Simulation summary

NiBa$_{2}$Si$_{2}$ (space group Cmcm) was studied in r²SCAN, where its mean atomic volume equals 26.6 Å3/atom.

Within r²SCAN, MgBaS$_{2}$ (space group P2$_{1}$2$_{1}$2$_{1}$) is found to have a crystal density of 3.27 g/cm³, a decomposition energy (negative if stable) of 83 meV atom⁻¹ and an E$_{coh}$ per atom of 4.37 eV/atom.

Within r²SCAN+rVV10, PbCs$_{2}$F$_{6}$ (space group P6$_{3}$mc) is found to have a formation energy of -2.69 eV/atom.

Within r²SCAN+U, MnTiO2F4 (space group P1) is found to have a modulus of rigidity of 58.8 GPa and an elastic modulus of 124 GPa.